We ran r2SCAN + spin-orbit coupling on CB electrons in AlNbO4 (Pbcn, No. 60) and found that its Seebeck coefficient at 600 K (doping 1e+18 per cm³) is -707 μV/K, its Seebeck coefficient at 600 K (doping 1e+19 per cm³) is -509 μV/K, its Seebeck coefficient at 600 K (doping 1e+20 per cm³) is -313 μV/K and its Seebeck coefficient at 600 K (doping 1e+21 per cm³) is -132 μV/K.

When electrons in BaYAuTeSe2 (Cmcm) is calculated with r2SCAN + spin-orbit coupling (remark: The undoped crystal's own electrons and holes change the coefficient by 10 μV/K or more up to 10¹⁸ per cm³ at 900 K, and the second set's often at heavier doping and lower temperature too. Those values hang on the gap, and on giving electrons and holes the same relaxation time. r2SCAN usually makes a gap too narrow. HSE06 gives these bands a gap of 1.43 eV), the Seebeck coefficient at 600 K (doping 1e+18 per cm³) is -614 μV/K, the Seebeck coefficient at 600 K (doping 1e+19 per cm³) is -416 μV/K, the Seebeck coefficient at 600 K (doping 1e+20 per cm³) is -223 μV/K and the Seebeck coefficient at 600 K (doping 1e+21 per cm³) is -65 μV/K.

When hole carriers in NaCa2Si3O8(OH) (P-1, No. 2) is calculated with HSE06 + spin-orbit coupling (remark: The holes are so heavy that they may hop rather than move in bands, which the calculation assumes), the Seebeck coefficient at 600 K (doping 1e+18 per cm³) is 832 μV/K, the Seebeck coefficient at 600 K (doping 1e+19 per cm³) is 634 μV/K, the Seebeck coefficient at 600 K (doping 1e+20 per cm³) is 436 μV/K and the Seebeck coefficient at 600 K (doping 1e+21 per cm³) is 236 μV/K.

We ran r2SCAN + spin-orbit coupling on holes in cinnabar (HgS) (P3221) and found that its Seebeck coefficient at 600 K (doping 1e+18 per cm³) is 719 μV/K, its Seebeck coefficient at 600 K (doping 1e+19 per cm³) is 521 μV/K, its Seebeck coefficient at 600 K (doping 1e+20 per cm³) is 324 μV/K and its Seebeck coefficient at 600 K (doping 1e+21 per cm³) is 137 μV/K.

When hole carriers in GeSb2Te4 (R3m, No. 160) is calculated with HSE06 + spin-orbit coupling, the Seebeck coefficient at 600 K (doping 1e+18 per cm³) is 44 μV/K, the Seebeck coefficient at 600 K (doping 1e+19 per cm³) is 64 μV/K, the Seebeck coefficient at 600 K (doping 1e+20 per cm³) is 98 μV/K and the Seebeck coefficient at 600 K (doping 1e+21 per cm³) is 39 μV/K.

When hole carriers in Hg3TeSe2 (Cc, No. 9) is calculated with r2SCAN + spin-orbit coupling (remark: The undoped crystal's own electrons and holes change the coefficient by 10 μV/K or more up to 10¹⁹ per cm³ at 300 K, up to 10²⁰ at 600 K and up to 10²⁰ at 900 K, and the second set's often at heavier doping and lower temperature too. Those values, of which some even have their sign reversed, hang on the gap, and on giving electrons and holes the same relaxation time. r2SCAN can close a real gap. HSE06 gives these bands a gap of 0.01 eV), the Seebeck coefficient at 600 K (doping 1e+18 per cm³) is -45 μV/K, the Seebeck coefficient at 600 K (doping 1e+19 per cm³) is 8 μV/K, the Seebeck coefficient at 600 K (doping 1e+20 per cm³) is 158 μV/K and the Seebeck coefficient at 600 K (doping 1e+21 per cm³) is 70 μV/K.

When hole carriers in Ca4AsPO (I4mm, No. 107) is calculated with HSE06 + spin-orbit coupling, the Seebeck coefficient at 600 K (doping 1e+18 per cm³) is 610 μV/K, the Seebeck coefficient at 600 K (doping 1e+19 per cm³) is 413 μV/K, the Seebeck coefficient at 600 K (doping 1e+20 per cm³) is 228 μV/K and the Seebeck coefficient at 600 K (doping 1e+21 per cm³) is 95 μV/K.

When hole carriers in TlZrF5 (P21/c, No. 14) is calculated with r2SCAN + spin-orbit coupling, the Seebeck coefficient at 600 K (doping 1e+18 per cm³) is 711 μV/K, the Seebeck coefficient at 600 K (doping 1e+19 per cm³) is 512 μV/K, the Seebeck coefficient at 600 K (doping 1e+20 per cm³) is 316 μV/K and the Seebeck coefficient at 600 K (doping 1e+21 per cm³) is 132 μV/K.

We ran HSE06 + spin-orbit coupling on hole carriers in AuSbTe (C2/c, No. 15) and found that its Seebeck coefficient at 600 K (doping 1e+18 per cm³) is 22 μV/K, its Seebeck coefficient at 600 K (doping 1e+19 per cm³) is 365 μV/K, its Seebeck coefficient at 600 K (doping 1e+20 per cm³) is 265 μV/K and its Seebeck coefficient at 600 K (doping 1e+21 per cm³) is 93 μV/K.

When CB electrons in Mg3(AsO4)2 (P21/c, No. 14) is calculated with r2SCAN + spin-orbit coupling, the Seebeck coefficient at 600 K (doping 1e+18 per cm³) is -484 μV/K, the Seebeck coefficient at 600 K (doping 1e+19 per cm³) is -289 μV/K and the Seebeck coefficient at 600 K (doping 1e+20 per cm³) is -117 μV/K.

We ran HSE06 + spin-orbit coupling on CB electrons in hexagonal diamond Si (P63/mmc, No. 194) and found that its Seebeck coefficient at 600 K (doping 1e+18 per cm³) is -604 μV/K, its Seebeck coefficient at 600 K (doping 1e+19 per cm³) is -407 μV/K, its Seebeck coefficient at 600 K (doping 1e+20 per cm³) is -221 μV/K and its Seebeck coefficient at 600 K (doping 1e+21 per cm³) is -95 μV/K.

We ran r2SCAN + spin-orbit coupling on CB electrons in BaGeN2 (Cmce, No. 64) and found that its Seebeck coefficient at 600 K (doping 1e+18 per cm³) is -464 μV/K, its Seebeck coefficient at 600 K (doping 1e+19 per cm³) is -272 μV/K, its Seebeck coefficient at 600 K (doping 1e+20 per cm³) is -126 μV/K and its Seebeck coefficient at 600 K (doping 1e+21 per cm³) is -91 μV/K.